compound  symmetry  functional  theoretical band gap [eV]
Ge3Bi2S6  R3m, no. 160  r2SCAN+rVV10  0.00